Simulation summary

compound & case & functional & remark & segregation energy relative to a substitutional site in bulk Rh (negative = favorable segregation) [eV] \\
\hline
Ag at the Σ3 (111)[1-10] symmetric tilt grain boundary in fcc Rh & substituting for Rh 2.2 Å from the boundary plane, one solute atom per 0.75 nm² & r2SCAN & this method missed its lab check & -0.05 \\